Calculated properties

AgAlO₈Se₂ in C2/m | r2SCAN | Δa/a0 in percent at a ΔV/V0 of 1% 0.32 | Δb/b (%) per 1% ΔV/V 0.03 | axial strain εc (%) at a volume strain of 1% 0.62
CoMnSe₂ in P4̄m2 | r2SCAN+rVV10 (remark: may be too low, without LO-TO splitting) | upper limit of the phonon spectrum 266 cm-1
MnO₆TeY in C2/c | r2SCAN+U | upper limit of the phonon spectrum 766 cm-1 | highest zone-center longitudinal optical phonon frequency 765 cm-1 | average phonon frequency ⟨ω⟩ 381 cm-1 | Debye temperature from the mean phonon frequency 731 K | maximum phonon gap width Δω_max 14 cm-1 | zero-point energy 70.9 meV atom⁻¹
ordered Hf₀.₅Ti₀.₅S₂ in P2/m | HSE06+SOC | S_undoped(600 K) with DOS scattering 249 μV K⁻¹ | S_undoped(900 K) with DOS scattering 276 μV K⁻¹
hexagonal In₂S₄Zn in P3̄m1 | r2SCAN+rVV10 (remark: without LO-TO splitting) | ω_max(Γ) 397 cm-1
beta-ZrSi in Cmcm, electrons | r2SCAN+SOC (remark: The undoped crystal's own electrons and holes change the coefficient by 10 μV/K or more up to 10²¹ per cm³ at 300 K, up to 10²¹ at 600 K and up to 10²¹ at 900 K, and the second set's often at heavier doping and lower temperature too. Those values hang on the overlap, and on giving electrons and holes the same relaxation time. HSE06 gives these bands no gap) | Seebeck coefficient α for a doping density of 1e+18/cm³ at 900 K -32 μV K⁻¹ | Seebeck coefficient α for a doping density of 1e+19/cm³ at 900 K -32 μV K⁻¹ | Seebeck coefficient α for a doping density of 1e+20/cm³ at 900 K -32 μV K⁻¹ | Seebeck coefficient α for a doping density of 1e+21/cm³ at 900 K -32 μV K⁻¹
BiInPt₂Ti₂ in I4̄2d, electrons | r2SCAN+SOC (remark: The undoped crystal's own electrons and holes change the coefficient by 10 μV/K or more up to 10¹⁸ per cm³ at 600 K and up to 10²⁰ at 900 K, and the second set's often at heavier doping and lower temperature too. Those values, of which some even have their sign reversed, hang on the gap, and on giving electrons and holes the same relaxation time) | Seebeck coefficient α for a doping density of 1e+18/cm³ at 300 K -694 μV K⁻¹ | Seebeck coefficient α for a doping density of 1e+19/cm³ at 300 K -496 μV K⁻¹ | Seebeck coefficient α for a doping density of 1e+20/cm³ at 300 K -302 μV K⁻¹ | Seebeck coefficient α for a doping density of 1e+21/cm³ at 300 K -126 μV K⁻¹
GaO₆RuSb in P4₂nm, absolute temperature 300 K | r2SCAN | frequency at 50% cumulative lattice thermal conductivity 96 cm-1 | frequency at 90% cumulative lattice thermal conductivity 221 cm-1
CuPt-ordered In₀.₅Ga₀.₅As, holes | HSE06+SOC | Seebeck coefficient α for a doping density of 1e+18/cm³ at 600 K 440 μV K⁻¹ | Seebeck coefficient α for a doping density of 1e+19/cm³ at 600 K 319 μV K⁻¹ | Seebeck coefficient α for a doping density of 1e+20/cm³ at 600 K 166 μV K⁻¹ | Seebeck coefficient α for a doping density of 1e+21/cm³ at 600 K 68 μV K⁻¹
Ba₂O₆SnTi in Fm3̄m | r2SCAN | calculated min. direct gap 3.46 eV | bandgap calculated with spin–orbit coupling (SOC) 3.41 eV
BaSi4O9 in P321 | r2SCAN (remark: signs depend on the cell's orientation) | ionic contribution to the electro-optic coefficient r11 0.69 pm/V | ionic contribution to the electro-optic coefficient r41 -0.07 pm/V
ordered Hf₀.₅Zr₀.₅O₂ in P2₁ | r2SCAN | second-order elastic constant C46 -1.6 GPa
Mg₂O₄Si in Cmc2₁, electrons | HSE06+SOC | Seebeck coefficient α for a doping density of 1e+18/cm³ at 300 K -369 μV K⁻¹ | Seebeck coefficient α for a doping density of 1e+19/cm³ at 300 K -182 μV K⁻¹ | Seebeck coefficient α for a doping density of 1e+20/cm³ at 300 K -53 μV K⁻¹
GeLi₂O₄Zn in Pmn2₁, absolute temperature 600 K | r2SCAN | lattice thermal conductivity (κl) along [100] 10 W/(m K) | κph ∥ b 4.9 W/(m K) | lattice thermal conductivity along [001] 7.6 W/(m K)
B₅Be₆CsNa₂O₁₅ in C2 | r2SCAN (remark: signs depend on the cell's orientation) | e14 coefficient 0.01 C/m² | e16 coefficient 0.09 C/m² | e21 coefficient 0.02 C/m² | e22 coefficient 0.05 C/m² | e23 coefficient 0.04 C/m² | e25 coefficient 0.01 C/m²
BaMoO₄ in I4₁/amd, electrons | HSE06+SOC | largest ratio of power factor to scattering time at 300 K 4.1 ×10¹⁰ W/(m K² s) | largest ratio of power factor to scattering time at 600 K 11 ×10¹⁰ W/(m K² s) | largest ratio of power factor to scattering time at 900 K 17 ×10¹⁰ W/(m K² s)